DFT results

With r2SCAN+rVV10, we obtain for a surface O atom (bonded to 2 H and Al; donating an H bond to Cl; 0.1 Å below the adsorbate-free surface's top heavy atom) beside reacted SiMeCl3 (split into CH3Cl2Si (on O) and Cl (with no bond to the surface)) on non-crystalline Al2O3 carrying 7.2 OH per nm² of surface (coverage 0.90 × 10¹⁴ cm⁻²) (remark: one small patch, and a learned potential made the glass; the surface is metastable, as it has a lower form; other products may be lower) a shortest O–H bond length of 0.96 Å, a longest O–H bond length of 1.02 Å, a length of the O–Al bond of 1.88 Å and a length of the hydrogen bond donated to chlorine, measured between H and the acceptor of 1.88 Å. With r2SCAN+rVV10, we obtain for a surface O atom (bonded to 2 H and Zr; donating an H bond to Br; 1.0 Å above the adsorbate-free surface's top heavy atom) beside reacted HBr (split into Br (on Zr) and H (on O)) on OH-terminated m-ZrO2(-111) (4.5 bridging OH nm⁻²) (coverage 0.75 × 10¹⁴ cm⁻²) (remark: other products may be lower) a shortest O–H bond length of 0.97 Å, a longest O–H bond length of 0.99 Å, a length of the O–Zr bond of 2.31 Å and a length of the hydrogen bond donated to bromine, measured between H and the acceptor of 2.29 Å. Calculations on a surface O atom (bonded to 2 H and Hf; donating an H bond to O; 0.1 Å above the adsorbate-free surface's top heavy atom) beside reacted MeSO3H (split into CH3O3S (on Hf) and H (on O)) on surface-hydroxylated m-HfO2(-111) (2.3 OH_t and 2.3 OH_br per nm²) (coverage 0.76 × 10¹⁴ cm⁻²) with r2SCAN+rVV10 (remark: other products may be lower) yield a shortest O–H bond length of 0.97 Å, a longest O–H bond length of 1.00 Å, a length of the O–Hf bond of 2.26 Å and a length of the hydrogen bond donated to oxygen, measured between H and the acceptor of 1.69 Å.